First-principles data

Crystal & Space group & System & Theory & Remark & Result \\
\hline
AlIn$_{2}$Sb$_{3}$ & No. 44 & - & HSE06 & - & calculated bandgap 0.00 eV \\
(1 0 0)-oriented LiCaAs surface & No. 129 & 10.5 Å thick film & HISS & - & calculated bandgap 1.53 eV \\
CrPd4 & I4/m & (110) surface, 8.6 Å film & PBEsol & not the ground state & surface energy σ 2.04 J/m² \\
Ti3TaIn2C2 & P3m1 & - & optB86b-vdW & - & DOS within ~0.4 eV of E$_{F}$ 0.388 states/eV per atom \\
Rb2CaZn2S4 & C2/m & - & r2SCAN & - & incompressibility 33 GPa \\
Zn$_{2}$Ga$_{3}$Al$_{6}$ & No. 166 & neutral Zn vacancy defect, supercell size: 44 atoms, reference: pure elements & r2SCAN+D3(BJ) & - & ΔE$_{f}$ 0.52 eV \\
(0 0 1)-oriented MnP-type iron monoarsenide surface & - & 5.9 Å thick film & PBEsol & not the ground state & workfunction 4.93 eV \\
Sr$_{2}$ScPt$_{4}$Zn$_{3}$ & No. 21 & Cu on the Zn site (5-fold site), 1 of 9 replaced & HSE06 & - & DOS within ~0.4 eV of E$_{F}$ 0.354 states/eV per atom \\